{"formula": "O vacancy with added NH near the interface of monoclinic HfO2(001) on amorphous SiO2", "case": "2.0 Å into the amorphous SiO2 from interface 1", "xc": "TASK", "remark": "one site in one model; the same calculation in HSE06 missed its lab check", "Fermi level above the monoclinic HfO2 VBM at which charge states +3 and +1 have equal formation energy [eV]": 1.26, "Fermi level above the monoclinic HfO2 VBM at which charge states +1 and 0 have equal formation energy [eV]": 0.81}